Computed values

* cobalt chloride (CoCl2), neutral V_Cl in a sheet, Cl-rich limit, 36-atom supercell: DFT (PBE) E_f 1.81 eV
* GaAlO3 (gallium aluminum oxide) [Cm], neutral V_O (next to 3 Al), 30-atom simulation cell, with respect to the elemental phases: SevenNet-l3i5 (machine-learned potential) E_f 7.00 eV
* GeSi2 [Cm], neutral V_Si (site 8 of 8), Ge-rich limit, 36-atom supercell: r2SCAN meta-GGA (remark: doubtful: it includes the strain energy of another functional's geometry) E_f 3.23 eV
* nickel diantimonide (NiSb2) [Pnnm], neutral V_Sb, Ni-rich limit, 24-atom supercell: DFT (PBE) E_f 1.43 eV
* Na2Li2TeSe [R3m], neutral Te vacancy, 24-atom cell, from the pure elements: DFT (PBEsol) E_f 3.04 eV
* GaAl5As6 [P3m1], neutral As vacancy (site 1 of 6), 36-atom cell, from the pure elements: DFT (PBEsol) E_f 3.77 eV
* intermetallic CrAu7 [Fm-3m], neutral V_Au (next to 12 Au), Cr-rich limit, 32-atom supercell: r2SCAN meta-GGA (remark: doubtful: it includes the strain energy of another functional's geometry) E_f 0.04 eV
* C16 RhZr2, neutral V_Rh, Rh-rich limit, 24-atom supercell: r2SCAN+D3(BJ)+SOC (remark: doubtful: it includes the strain energy of another functional's geometry) E_f 3.24 eV
* Cd6TeS3Se2 [Cm], neutral Se vacancy (site 2 of 2), 36-atom cell, from the pure elements: r2SCAN meta-GGA E_f 3.17 eV
* ordered Sn0.5Ge0.5O2 [Cmmm], neutral Ge_Sn, 24-atom simulation cell, with respect to the elemental phases: DFT (PBEsol) E_f 0.09 eV
* MgCdSn2O6 [R3], neutral Mg-on-Cd antisite, 40-atom cell, from the pure elements: DFT (PBE) E_f -3.11 eV
* indium disilicate (In2Si2O7) [C2/m], neutral V_O (site 2 of 3), 33-atom simulation cell, with respect to the elemental phases: DFT-LDA (remark: doubtful: it includes the strain energy of another functional's geometry) E_f 5.89 eV
* TaMo2N3 (tantalum molybdenum nitride) [Pmm2], neutral Mo_Ta, 24-atom simulation cell, with respect to the elemental phases: PET-OMAD-S (machine-learned potential) E_f 1.70 eV
* calcium diantimonide (CaSb2) [Cmcm], neutral V_Ca, Ca-rich limit, 30-atom supercell: r2SCAN+D4 (remark: doubtful: it includes the strain energy of another functional's geometry) E_f 2.79 eV
* ordered Hf0.5Zr0.5C [P4/mmm], neutral V_C (next to 4 Hf and 2 Zr), 32-atom simulation cell, with respect to the elemental phases: PET-OMat-S (machine-learned potential) E_f 1.23 eV
* MgCdZnTe3 (magnesium cadmium zinc telluride) [P3m1], neutral Zn_Mg (site 2 of 2), 48-atom simulation cell, with respect to the elemental phases: r2SCAN meta-GGA E_f 1.06 eV
* BaPbNb2O6 (barium lead niobium oxide) [P4/mmm], neutral V_O (site 2 of 2), 30-atom simulation cell, with respect to the elemental phases: r2SCAN meta-GGA E_f 5.18 eV
* CHfNZr [P4/mmm], neutral V_Hf, 32-atom simulation cell, with respect to the elemental phases: DFT (PBEsol) E_f 5.00 eV
* Cl2NbS2 [C2/m], neutral Nb_i, 30-atom simulation cell, with respect to the elemental phases: PBE+D3(BJ) E_f 0.26 eV
* CuAu-ordered GaP0.5As0.5, neutral P_i, 32-atom simulation cell, with respect to the elemental phases: PET-OMat-S (machine-learned potential) E_f 2.87 eV
* yttrium orthoaluminate (YAlO3) [R32], neutral Y_i, 40-atom simulation cell, with respect to the elemental phases: rVV10 (remark: doubtful: it includes the strain energy of another functional's geometry) E_f 4.67 eV
* SiO2 [Ima2], neutral O vacancy (site 3 of 3), 36-atom cell, Si-rich: r2SCAN+D3(BJ)-ATM (remark: doubtful: it includes the strain energy of another functional's geometry) E_f 1.30 eV
* C2SiV [P63mc], neutral Si_C (next to 3 Si and 1 V), 32-atom simulation cell, with respect to the elemental phases: MACE-MPA-0 (machine-learned potential) E_f 2.12 eV
* hafnium ditelluride (HfTe2) [P-3m1], neutral H_i, Hf-rich limit, 27-atom supercell: MACE-MPA-0 (machine-learned potential) (remark: doubtful: it includes the strain energy of another functional's geometry) E_f 0.32 eV